Simulation summary

isolated Al adatom on Ru(0001) under 1.5% biaxial tensile strain by r2SCAN+rVV10 => distance to the nearest Ru atom (at the easiest hop's saddle) 2.39 Å, height above the clean surface's outermost atom (at the easiest hop's saddle) 1.86 Å, Bader charge (at the easiest hop's saddle) 1.08 e, magnitude of its Hirshfeld spin moment (at the easiest hop's saddle) 0.00 μB